{"compound": "Ga(C7H13N)Cl2H(s) (C7H13N = C1CN2CCC1CC2 in SMILES notation)", "system": "molecular crystal, space group Pbcm, 4 formula units per primitive cell", "method": "r2SCAN-D4//rev-vdW-DF2", "remark": "the same calculation in rev-vdW-DF2 missed its lab check on differences between like compounds; melting and decomposition are ignored; this method overstates metal-organics' vapor pressures, on average over tenfold", "decadic logarithm of the saturation pressure p_sat in Pa at 25 °C": -2.4, "decadic logarithm of the saturation pressure p_sat in Pa at 100 °C": 1.1, "decadic logarithm of the saturation pressure p_sat in Pa at 150 °C": 2.7, "decadic logarithm of the saturation pressure p_sat in Pa at 200 °C": 4.0, "temperature giving 1 Torr saturation vapor pressure over the solid [K]": 403}
{"compound": "solid W(C6H6)(CO)3", "system": "molecular crystal, space group P21/m, 2 formula units per primitive cell", "method": "rev-vdW-DF2", "remark": "this method missed its lab check on differences between like compounds; melting and decomposition are ignored; this method overstates metal-organics' vapor pressures, on average over tenfold; a very soft mode may overstate the entropy and pressure; this functional's sublimation energies depend on the pseudopotentials", "decadic logarithm of the saturation pressure p_sat in Pa at 25 °C": -3.0, "decadic logarithm of the saturation pressure p_sat in Pa at 100 °C": 0.6, "decadic logarithm of the saturation pressure p_sat in Pa at 150 °C": 2.4, "decadic logarithm of the saturation pressure p_sat in Pa at 200 °C": 3.7, "temperature giving 1 Torr saturation vapor pressure over the solid [K]": 416}